{"compound": "low-density a-InGaZnO4 (ρ = 5.53 g/cm³)", "system": "Ga atom (bonded to 4 O; 2.61 Å from the defect) at an O vacancy (charge +2; the missing O was bonded to 1 In, 1 Ga and 1 Zn; nearest metals Ga at 2.0 Å, Zn at 2.1 Å, In at 2.3 Å, Ga at 2.6 Å and Ga at 3.3 Å)", "method": "HSE06 on r2SCAN geometries", "remark": "such values missed their lab check; a learned potential made the glass; includes a lasting rearrangement of the glass", "⁷¹Ga quadrupolar coupling constant C_Q [MHz]": 16.1}